crystal, method, work of separation [J/m²], shortest distance across [Å], interface dipole [eV]
P-3m1 BaMg2P2(0001) on P63/mmc BaAgSb(0001), r²SCAN+rVV10, 0.430, 2.91, 1.20